pristine Ta(110), ordered monolayer of the thiol C12H26S (R-SH → RS* + ½ H2, R = dodecyl), 5.21 molecules per nm², 2 per cell
functional: rev-vdW-DF2
remark: this kind of calculation missed its lab check; such changes were mostly too negative
change in work function after coating (Δφ): -2.39 eV

amorphous form of InGaZnO4, O atom (neighbours Ga at 1.87 Å (which has 4 O), Zn at 1.92 Å (3 O), Zn at 2.08 Å (4 O), Zn at 2.19 Å (5 O)), defect-free, quenched sample 8
functional: r²SCAN
remark: not checked against measurements; a learned potential made the glass
O 1s XPS binding energy shift (initial-state approximation) referenced to the mean of all O sites in the defect-free film: 0.47 eV